Q: What does GGA-PBEsol give for Zr3PtPd2Al3 (P-62m)?
A: The elastic constant C33 is 170.7 GPa, the elastic constant C44 is 75.61 GPa, the Poisson's ratio (Hill average) is 0.378, the longitudinal speed of sound in a polycrystal is 5.049 km/s, the transverse speed of sound in a polycrystal is 2.239 km/s and the elastic Debye temperature is 290.2 K.

Task: estimate the r2SCAN+D3(BJ) result for Bi2Sb2SSeTe4 (Cm) (+2% uniaxial strain along [001], other dimensions held).
Answer: energy relative to the unstrained cell 2.820 meV/atom and uniaxial stress, positive in tension 1.390 GPa

Task: estimate the DFT-LDA result for AgCo2Al3 (P4/mmm).
Answer: formation energy -0.48 eV/atom

In the lab, HgO (P3221) shows a density of 11.14 g/cm³ (trigonal).
Task: estimate the r2SCAN+D3(BJ) result for hexagonal mercury oxide.
Answer: density 11.09 g/cm³

Q: What does PET-OMAD-S (machine-learned potential) give for MgPbSn2S3Se (Pm)?
A: The volume is 23.6 Å³/atom.

Task: estimate the AM05+SOC result for RaCd2P2 (P-3m1).
Answer: electron effective mass 0.06 m_e

Q: What does PET-MAD-S 1.6 (machine-learned potential) give for ordered Sr0.5Ca0.5Cl2 (Cmmm) (remark: without LO-TO splitting)?
A: The highest zone-center phonon is 247 cm-1.

Task: estimate the r2SCAN+D3(BJ)-ATM result for CsNaOsO4 (I-4).
Answer: mean electronic relative permittivity 2.454 and long-wavelength refractive index (mean over directions) 1.567

Task: estimate the rVV10 result for PN2F5 (P1) (at 3 GPa) (remark: doubtful).
Answer: volume 13.1 Å³/atom

Task: estimate the r²SCAN result for Sr2PtO4 (Cmmm).
Answer: lowest optical phonon at the zone centre (negative if imaginary) 87.28 cm⁻¹

Task: estimate the HSEsol result for Ba2ScO3F (P4/nmm) (-0.8% uniaxial strain along [001]).
Answer: volume 16.1 Å³/atom

Q: What does GGA-PBEsol give for Ni5In (C2/m)?
A: The volume is 11.8 Å³/atom.

Q: What does HSE12s+SOC give for Mg4PdSn (I422)?
A: The density of states within about 0.2 eV of the Fermi level is 0.371 states/eV per atom.

Task: estimate the HSE result for scheelite-type zirconium orthosilicate (+2.4% biaxial strain in the (001) plane, other dimensions held).
Answer: calculated smallest direct gap 5.845 eV, energy relative to the unstrained cell 21.81 meV/atom and mean in-plane stress, positive in tension 14.12 GPa

Task: estimate the PBEsol on HSE06 bands+SOC result for InAl3N4 (P3m1) (+1.6% biaxial strain in the (0001) plane).
Answer: electron mobility at 300 K (mean over directions) 536.1 cm²/(V s), electron mobility at 300 K (in the strained plane, on average) 581.5 cm²/(V s), electron mobility at 300 K (normal to the strained plane) 445.4 cm²/(V s), hole mobility at 300 K (mean over directions) 23.51 cm²/(V s), hole mobility at 300 K (in the strained plane, on average) 35.25 cm²/(V s) and hole mobility at 300 K (normal to the strained plane) 0.027 cm²/(V s)

Task: estimate the PET-MAD-S 1.6+D3(BJ) (machine-learned potential) result for Cd4SeTe3 (Pmm2).
Answer: formation energy -0.59 eV/atom